According to DFT-r2SCAN, AuLa2Ni [Amm2] has a shear modulus of 11 GPa and a Young's modulus of 31 GPa. According to DFT-r2SCAN, CaAl2Si2 [P-3m1] has a shear modulus of 47 GPa and a Young's modulus of 115 GPa. According to DFT-r2SCAN, AlNpRh2 [I4/mmm] has a shear modulus of 27.4 GPa and a Young's modulus of 78 GPa. According to DFT-r2SCAN, Au2BaCu3 [P6/mmm] has a shear modulus of 28 GPa and a Young's modulus of 76 GPa. According to r²SCAN+rVV10, K2F5 [C2/m] has a shear modulus of 10 GPa and a Young's modulus of 26 GPa. At the DFT-r2SCAN level, PdSb2Ti5 [P-4m2] shows a shear modulus of 62 GPa and a Young's modulus of 162 GPa. According to r²SCAN+rVV10, ordered Hg0.5Cd0.5Se [P2_12_12_1] has a shear modulus of 11 GPa and a Young's modulus of 28 GPa. According to DFT-r2SCAN, AuCd3Pt2 [P4/mmm] has a shear modulus of 37 GPa and a Young's modulus of 101 GPa. At the DFT-r2SCAN level, monoclinic O2W shows a shear modulus of 141 GPa and a Young's modulus of 367 GPa. According to DFT-r2SCAN, TiP-type AsZr has a shear modulus of 71 GPa and a Young's modulus of 180 GPa. According to DFT-r2SCAN, BaSc2Se4 [Cmcm] has a shear modulus of 32 GPa and a Young's modulus of 82 GPa. At the DFT-r2SCAN level, GaIrSc [P-62m] shows a shear modulus of 32.8 GPa and a Young's modulus of 92 GPa.